{"compound": "bare TiN(100)", "system": "MoO2Cl2 adsorbed on a full inhibitor layer of trichloro(propyl)silane (bound by Si(nPr)Cl3 → SiC3H7Cl2* + Cl*; 1.7 per nm²), 1.78 nm² cell, gas at 10 Pa", "method": "transition-state theory on r²SCAN+rVV10", "remark": "not checked against measurements; with estimated vibrations", "base-10 logarithm of the equilibrium fractional coverage of the intact adsorbate at 400 °C, without reactions": 0.0}
{"compound": "elemental silicon (Si)", "system": "W_Si, net spin 2 μB at charge 0 and 1 μB at charge -1", "method": "HSE06 hybrid DFT", "remark": "such energies were too low in their lab check", "vertical excitation energy from the defect level to the CBM, initial charge state -1 [eV]": 0.09, "vertical emission energy for recombination of a valence band hole with the defect in charge state -1 [eV]": 1.05}
{"compound": "InGaZnO4", "space_group": "P2/m", "system": "Mg on Zn's site next to interstitial F, Ga and Zn ordered in rows, charge 0, spin 1/2, about C1 symmetry, nucleus: In with 6 O at 2.16 to 2.23 Å, 5.09 Å from the atom with the most spin", "method": "HSE06 hybrid DFT", "remark": "a lower, rearranged state exists; the isotropic part lacks core polarization", "A_iso(¹¹⁵In) [MHz]": -6.57, "axial component of the ¹¹⁵In hyperfine tensor, (A∥ − a_iso)/2 [MHz]": -0.14}
{"compound": "gaseous CCl3Br", "system": "name: bromotrichloromethane", "method": "ωB97M-V//ωB97X-D3(BJ)", "ionization energy without geometry relaxation [eV]": 10.83}
{"compound": "the gas-phase reaction TiMe4 + H2O → TiMe3(OH) + CH4", "method": "PBE0-D3(BJ)", "remark": "not checked against measurements", "reaction enthalpy ΔH_r at T = 298 K [kJ mol⁻¹]": -173.3, "reaction entropy at 298 K and 1 bar [J/(mol K)]": 14}
{"compound": "hydrolysis of the Ge-Ge bond in Ge(GeH3)2(OH)-GeH3 (a cluster model of germanium) in aqueous solution", "system": "3 further explicit waters, in pure water, direct path with no adduct", "method": "B3LYP-D4/C-PCM", "remark": "this method missed its lab check; rough, as its top isn't a saddle; ωB97M-V's barriers for Ge and SiGe are far above those from measured etch rates", "G(top) − G(bottom) at 25 °C for the two points that set the ωB97M-V barrier [kJ mol⁻¹]": 148.8}
{"compound": "pristine (010) facet of Pnma NiSi (smallest lattice constant b)", "system": "C atom (in C3NiO3; bonded to O and Ni, and to Ni of the surface) of reacted Ni(CO)4 (split into C3NiO3 (on Ni and Si) and CO (on Ni)), coverage 0.89 per nm²", "method": "r²SCAN ΔSCF on r²SCAN+rVV10 geometries", "remark": "its lab check passed, but had no case like this; the thin slab distorts; the surface is metastable, as it has a lower form; other products may be lower", "C 1s binding energy (referenced to the Fermi level, calibrated to one measured line) [eV]": 286.08}
{"compound": "quartz (silicon(IV) oxide)", "space_group": "P3_221, No. 154", "system": "As_O, in its lowest form at each charge", "method": "r2SCAN meta-GGA", "remark": "the supercell may bias an open shell's anisotropy; not checked against measurements", "algebraically smallest eigenvalue of P_ij, the elastic dipole tensor, in the 0 charge state (positive if the crystal expands) [eV]": 3.4, "second-largest principal component of the elastic dipole tensor for charge state 0 (positive if the defect expands the lattice) [eV]": 5.2, "largest eigenvalue of the defect force-dipole tensor at charge 0 (positive when the defect expands the lattice) [eV]": 13.7}
{"compound": "single ruthenium adatom on Co(0001) whose surface layer is a quarter Cr", "method": "r²SCAN+rVV10", "remark": "this method missed its lab check on metal adatoms; functionals disagree on its spin; the added element's arrangement is assumed", "adsorption energy relative to the free atom (negative = bound) [eV]": -5.329}
{"compound": "RuH(PF3)3 adspecies on the Al termination of RuAl(100)", "method": "rev-vdW-DF2", "remark": "this method missed its lab check", "reaction energy to form it from solid ruthenium and gaseous HF, PH3 and H2 [eV]": -8.19}
{"compound": "bixbyite In2O3", "space_group": "Ia-3", "system": "Sr on In's site, on the 8a site with 6 O neighbours at a mean 2.18 Å", "method": "r²SCAN with HSE06 band edges + a polaron self-interaction correction", "remark": "the host's gap may be too narrow; the carriers probably lie mostly on the host's atoms; this method missed its lab check", "trap level E_t − E_v (0/-) [eV]": 0.92, "trap depth E_c − E_t (0/-) [eV]": 1.69}
{"compound": "free-standing (001)-cut membrane of rutile-structured TiO2 (P42/mnm) comprising 7 cationic layers", "system": "bare", "method": "one-shot HSE06 on r²SCAN+rVV10 orbitals and geometries", "remark": "not checked against measurements; the k-mesh can miss a band edge", "mean IE of the two faces [eV]": 6.81}
{"compound": "orthorhombic CaRhSn2", "space_group": "Cmcm, No. 63", "system": "r2SCAN structure, axes a < c < b", "method": "PBEsol + Boltzmann transport with a constant relaxation time", "remark": "the same calculation in r2SCAN missed its lab check on Hall coefficients for a constant mean free path; a component's sign depends on the scattering that is assumed", "ordinary Hall coefficient for B ∥ a and ω_cτ ≪ 1 at 295 K (R_H < 0 for electrons) [×10⁻¹⁰ m³/C]": 1.66, "295 K ordinary Hall coeff. (low field, B along b, − for electrons, + for holes) [×10⁻¹⁰ m³/C]": 4.41, "ordinary Hall resistivity per unit field ρ_H/B at 295 K for weak B along c (negative for electron-like conduction) [×10⁻¹⁰ m³/C]": 3.38, "directionally averaged low-field Hall coefficient R_0 at T = 295 K [×10⁻¹⁰ m³/C]": 3.15}
{"compound": "amorphous Al2O3", "system": "reaction Al-O + H2S → Al-SH + H-O of one molecule with one Al-O bond, at one 1.88 Å bond picked for a low transition state and for a low product, with the attacked Al bonded to 5 O, and the leaving O to 3 Al at angles of 94° and 131° to the bond, before the molecule comes", "method": "r²SCAN+rVV10", "remark": "a learned potential made the glass", "atoms-in-molecules (AIM) charge on the Al undergoing attack [e]": 2.51, "Bader charge on the leaving O atom [e]": -1.67}
{"compound": "gas-phase dissociation GeH3(NHtBu) → GeH2(NHtBu) + H", "method": "B2GP-PLYP-D3(BJ)//ωB97X-D3(BJ)", "remark": "not checked against measurements", "bond dissociation energy (BDE) at 0 K [eV]": 3.33}
{"compound": "gallium mononitride (GaN)", "system": "Li_Ga, net spin 1 μB at charge -1 and 0 μB at charge -2", "method": "DD-r²SCAN", "remark": "such values missed their lab check", "vertical luminescence energy for conduction-band electron capture, initial defect charge -1 [eV]": 1.40, "vertical excitation energy from the defect level to the CBM, initial charge state -2 [eV]": 2.90, "vertical emission energy for recombination of a valence band hole with the defect in charge state -2 [eV]": 0.79, "vertical valence-band-to-defect transition energy, initial charge -1 [eV]": 2.29}
{"compound": "Si(001)-(2×1):Cl", "system": "reaction Si2H6(g) + Cl* → SiH3* + SiH3Cl(g) (exchange with a surface group; the two bonds swap partners) at a surface Ge atom next to Ge, 2.36 nm² cell", "method": "r²SCAN+rVV10", "remark": "not checked against measurements; includes a rearrangement after desorption", "E_a,overall incl. desorption (largest energy increase from any state to a later one) [eV]": 2.08}
{"compound": "β-trisilicon tetranitride", "space_group": "P6_3/m, No. 176", "system": "Y_Si, net spin 2 μB at charge +1 and 1 μB at charge 0", "method": "HISS", "remark": "it has rearranged away from the named sites; such values missed their lab check", "Franck–Condon relaxation energy in charge state +1 after a vertical transition from charge state 0 [eV]": 0.89, "Huang–Rhys factor for lattice relaxation after the charge-state change 0 → +1, evaluated in charge state +1": 15, "effective vibrational quantum ħΩ at charge +1 along the generalized coordinate Q between charge states +1 and 0 [meV]": 52, "Franck–Condon relaxation energy in charge state 0 after a vertical transition from charge state +1 [eV]": 1.09, "Huang–Rhys factor for lattice relaxation after the charge-state change +1 → 0, evaluated in charge state 0": 16, "effective vibrational quantum ħΩ at charge 0 along the generalized coordinate Q between charge states +1 and 0 [meV]": 60}
{"compound": "amorphous indium gallium zinc oxide with an atomic ratio of In:Ga:Zn = 1:2:1", "system": "Ga atom (bonded to 5 O at 1.89 to 2.12 Å), defect-free, quenched sample 1", "method": "r²SCAN with semicore states", "remark": "such values missed their lab check; a learned potential made the glass", "nuclear quadrupole coupling constant C_Q of ⁷¹Ga [MHz]": -20.1}
{"compound": "Ru(0001), with a quarter layer of O in hcp hollows (2×2)", "system": "O atom (bonded to C and Hf, and to Ru of the surface; one of 2 alike) of intact adsorbed Hf(OMe)4, coverage 0.99 per nm²", "method": "r²SCAN+rVV10", "bond distance R(O–C) [Å]": 1.43, "bond distance R(O–Hf) [Å]": 2.15, "oxygen–ruthenium bond distance to the surface [Å]": 2.16, "vertical distance above the highest heavy atom of the adsorbate-free surface [Å]": 0.9}
{"compound": "zinc monoxide (ZnO)", "system": "Au_Zn, charge +2, spin 1/2, about Cs symmetry, nucleus: O with 4 Zn at 1.94 to 1.98 Å, 3.09 Å from the atom with the most spin, mean of 2 alike", "method": "PBEsol on HSE06 geometries", "¹⁷O Fermi contact term [MHz]": -2.95, "anisotropic part b of the ¹⁷O hyperfine interaction (A∥ = a_iso + 2b) [MHz]": -5.95, "¹⁷O quadrupole coupling constant [MHz]": -0.63, "Voronoi atomic spin population ρ [electrons]": 0.036}
{"compound": "SiFBr2⁻ + I dissociation channel of electron attachment to an isolated SiFBr2I molecule", "method": "B2GP-PLYP-D3(BJ)//ωB97X-D3(BJ)", "remark": "not checked against measurements", "thermochemical threshold E_th(0 K) [eV]": 0.18}
{"compound": "clean (111) surface of Ir", "system": "reaction H2O → OH* + H* (dissociative adsorption), 1.02 nm² cell", "method": "r²SCAN+rVV10", "ΔZPE‡ (transition state minus adsorbed state) [eV]": -0.19, "ZPE correction to the transition state energy, referenced to the separated reactants [eV]": -0.10, "ΔZPE_ads before reaction [eV]": 0.09, "zero-point correction to ΔE_rxn, from the separated reactants to the product [eV]": -0.05}
{"compound": "CuAu-ordered GaAlAs2", "space_group": "P-4m2", "system": "Sn on As's site, an ordered alloy", "method": "DD-RSH-CAM", "remark": "a lower state may be missing; a further charge may be stable; this method missed its lab check", "most positive stable charge state [e]": 0.00, "lowest stable charge state [e]": -1}
{"compound": "the gas-phase dissociation BCl2(NHMe) → BCl(NHMe) + Cl", "method": "r²SCAN-D4//ωB97X-D3(BJ)", "remark": "not checked against measurements", "bond dissociation energy (BDE) at 0 K [eV]": 5.04}
{"compound": "c-Si (Fd-3m) containing 1.5×10²¹ Tl atoms per cm³ on lattice sites (3.12 at.%)", "system": "periodically doped with neutral impurities, r2SCAN cell parameters from before doping, excluding SOC", "method": "HSE06 on r²SCAN geometries", "remark": "not checked against measurements", "free-hole density normalized to the dopant density (p/N_dop)": 1, "computed undoped band-gap energy E_g0 [eV]": 1.142}
{"compound": "reaction Co(tmeda)Cl2(g) + 3 SiH3N(CH3)2(g) → CoSi2(s) + tmeda(g) + 3 CH3NCH2(g) + SiCl2(g) + 6 H2(g)", "system": "tmeda: tetramethylethylenediamine", "method": "r²SCAN+rVV10//rev-vdW-DF2", "remark": "this method missed its lab check, putting depositions too far uphill", "ZPE-uncorrected reaction energy (electronic energies only) [eV]": 4.85, "reaction free energy ΔG(T = 200 °C, p_i = 1 bar for each gas) [eV]": -0.17, "reaction free energy ΔG(T = 300 °C, p_i = 1 bar for each gas) [eV]": -1.04, "reaction free energy ΔG(T = 400 °C, p_i = 1 bar for each gas) [eV]": -1.92}
{"compound": "gas-phase dissociative ionization e⁻ + IrMe(CO)2 → IrMe(CO)⁺ + CO + 2 e⁻", "method": "PBE0-D3(BJ)//ωB97X-D3(BJ)", "remark": "not checked against measurements", "thermochemical threshold E_th(0 K) [eV]": 10.12}
{"compound": "Au_Mo point defect in suspended monolayer 2H-MoS2", "method": "dielectric-dependent range-separated hybrid r²SCAN", "remark": "such values missed their lab check", "trap level E_t − E_v (0/-) [eV]": 1.83, "trap depth E_c − E_t (0/-) [eV]": 0.92, "absolute (0/-1) transition level (vacuum level = 0) [eV]": -4.83, "trap level E_t − E_v (-/2-) [eV]": 2.83, "trap depth E_c − E_t (-/2-) [eV]": -0.07, "absolute (-1/-2) transition level (vacuum level = 0) [eV]": -3.83}
{"compound": "intermediate complex in the ligand exchange CuCl + Al(CH3)3 → Cu(CH3) + Al(CH3)2Cl in the gas phase", "system": "singlet, with both the old and the new bonds", "method": "ωB97M-V//ωB97X-D3(BJ)", "remark": "not checked against measurements", "298 K enthalpy referenced to the isolated reactants [kJ mol⁻¹]": -149.5}
{"compound": "elementary step CCN* → CN* + C* on NiAl(110) with mixed Al/Ni termination", "method": "r²SCAN+rVV10//rev-vdW-DF2", "remark": "the same calculation in rev-vdW-DF2 missed its lab check", "forward activation barrier from the adsorbed reactant [eV]": 1.28}
{"compound": "amorphous indium zinc oxide with an atomic In:Zn ratio of 1:2", "system": "O atom (neighbours Zn at 1.88 Å (which has 3 O), Zn at 2.01 Å (5 O), Zn at 2.12 Å (4 O), In at 2.16 Å (5 O); 2.63 Å from the defect) at interstitial H (charge 0; as H on metal; nearest metals Zn at 1.7 Å, In at 2.2 Å, Zn at 2.3 Å, Zn at 2.7 Å and In at 3.2 Å)", "method": "LAK on r²SCAN geometries", "remark": "a learned potential made the glass; the structure isn't a minimum in HSE06; this form is never the stable one in HSE06", "s-like net spin within the atom's PAW radius [electrons]": 0.002, "spin-up minus spin-down p occupancy of the atom's PAW sphere [electrons]": 0.110}